KCrOsO₆(112̄0) slab (P312), 7.6-Å-thick slab by HSEsol (remark: not the ground state) => net moment 0.11 μB/atom
LaPt₂Ni₃ (P6/mmm) by r2SCAN => net moment 0.30 μB/atom
Co₃Ga₂(1 1 0) slab (P4/mmm), 4.0-Å-thick slab by HSE06 (remark: doubtful: the cells may be in different spin or electronic states, so their differences needn't come from the stated change) => net moment 1.04 μB/atom
brannerite (UTi₂O₆), (0 1 0) slab, 7.5-Å-thick slab by r2SCAN => net moment 0.22 μB/atom
FePt5 (P-62m) by v2-sregTM => net moment 0.86 μB/atom
Co₃Ni₈(1 0 0) slab (C2/m), 11.3-Å-thick slab by r2SCAN => net moment 1.06 μB/atom
PdNi₃(112̄0) slab (R3̄m), 3.9-Å-thick slab by r2SCAN => net moment 0.70 μB/atom
HfCrRuAl (F-43m) by PBEsol => net moment 0.75 μB/atom